Calculated properties

Calculations on Ru2Ge3 (P-4c2) with HSE06 hybrid DFT yield a HSE06 Fermi surface complexity factor for electrons of 2.1, a HSE06 electron effective mass along the lightest direction of 1.93 m0, a largest principal electron effective mass (HSE06) of 14.89 m0, a minimum vertical separation between the two lowest conduction bands near the CBM (HSE06) of 0.00 eV, an assured electron complexity factor (HSE06) of 2.1 and an assured electron density-of-states effective mass (HSE06) of 4.41 m0. With r2SCAN+rVV10, we obtain for Ba9Nb2OCN10 (P-1) a modulus of rigidity (G) of 27 GPa and a Young's modulus of 70 GPa. Calculations on Sr3GeO5 (I4cm) with r2SCAN meta-GGA yield a formation energy from the elements of -2.77 eV atom⁻¹. With r2SCAN meta-GGA, we obtain for the (110) face of chalcopyrite-type LiPN2 a VBM depth below vacuum of 6.32 eV. Calculations on pyrochlore Pt2Nd2O7 with r2SCAN meta-GGA yield a density of 9.26 g/cm3 and a decomposition energy (negative if stable) of -75 meV atom⁻¹. With r2SCAN meta-GGA, we obtain for Cr2NiTe4 (Fd-3m) a modulus of rigidity (G) of 20 GPa and a Young's modulus of 54 GPa. With Boltzmann equation in the hybrid HSE06, with Cu's mass set to 300, we obtain for Fe2MgCu3O8 (C2/m) (temperature: 300, mass of: Cu, mass: 300.0) a mean relative phonon linewidth at 300 K (BTE, HSE06, one element's mass changed) of 1.06 %, a κ_C/(κ_P + κ_C) at T = 300 K (phonon BTE, HSE06, mass substitution on one element) of 1.44 %, a Γ_4ph/Γ_total of heat-carrying modes (300 K, BTE, HSE06, modified mass for one element) of 5.3 % and a phonon mean free path at 50% cumulative lattice thermal conductivity at 300 K (BTE, HSE06, one element's mass changed) of 236.5 nm. With r2SCAN meta-GGA, we obtain for In7Pt3 (Im-3m) a total magnetic moment per atom of 0.00 Bohr magnetons per atom. Calculations on O3-TiNaO2 (R-3m) with Meep, on r2SCAN yield a wire-grid polarizer extinction ratio at 248 nm of 6.2 dB and a 248 nm transmittance as a wire-grid polarizer of 80 %. With Ziman's formula (on r2SCAN's electron-phonon coupling, with PBEsol's spin-orbit correction), we obtain for ordered Hf1.5Zr0.5C (R-3m) a temperature coefficient of the phonon-limited resistivity at 300 K (r2SCAN, with any spin-orbit correction) of 0.395 % per K. With r2SCAN+rVV10, we obtain for the (10-2) face of In5TlS7 (P21/m) a surface energy γ of 0.41 J/m^2. With the Boltzmann equation for a metal (on r2SCAN's electron-phonon coupling, with PBEsol's spin-orbit correction), we obtain for Sc3Te2S2 (R-3m) (spin-orbit: if heavy) a ρ_ph(300 K) from r2SCAN with any SOC correction of 93.44 micro-ohm cm, an e-ph-limited resistivity at 300 K, minimised over current direction of 67.51 micro-ohm cm, a ρ_max/ρ_min over crystal directions of 5.97, a r2SCAN electron mean free path at 300 K, including any spin-orbit correction of 4.0 nm, a Drude relaxation time at 300 K (r2SCAN, with any spin-orbit correction) of 8.5 fs and a 300 K resistivity of 8-nm-wide square nanowires from r2SCAN, corrected for spin-orbit interaction where applicable of 92.3 micro-ohm cm. Calculations on AgAsO3 (R-3) with r2SCAN meta-GGA yield a theoretical lowest direct bandgap of 1.02 eV. With DFT (PBEsol), we obtain for the (10-14) surface of Sc2N (R-3m) a surface energy γ of 1.34 J/m^2. With r2SCAN+rVV10, we obtain for Ni4CaO6 (Cmcm) a maximum magnetic moment on an individual atom of 1.57 Bohr magnetons, a saturation magnetization of 0.00 T, a magnitude of the spin polarisation P at the Fermi energy of 0.00 % and an E(lowest non-FM order) − E(FM) of -27 meV per magnetic atom. Calculations on Cd4AgPt2 (R-3m) with r2SCAN meta-GGA yield a r.m.s. velocity on the Fermi surface of 9.64 10⁵ m/s, a plasma frequency along the a axis of 6.64 eV, a b-axis plasma frequency of 6.64 eV and a plasma frequency along the c axis of 6.13 eV.